DFT results

DFT (PBEsol) run on Mn2NF2Cl (Pmmm) (remark: not the ground state) finished: density of states within about 0.2 eV of the Fermi level = 0.534 states/eV per atom, spin polarisation near the Fermi level = 40.79 %, largest spin moment on one atom = 3.076 μB
MS2 run on orthorhombic SrTiSi2 (Pmc21, #26) finished: density of states within about 0.2 eV of the Fermi level = 0.756 states/eV per atom
DFT (PBEsol) run on Ge2SbGaTe5 (P3m1), -1.6% biaxial strain in the (0001) plane finished: density of states within about 0.2 eV of the Fermi level = 0.334 states/eV per atom
RPBE run on In (I4/mmm), at 2 GPa finished: density of states within about 0.2 eV of the Fermi level = 0.458 states/eV per atom, mean Fermi velocity = 14.64 10⁵ m/s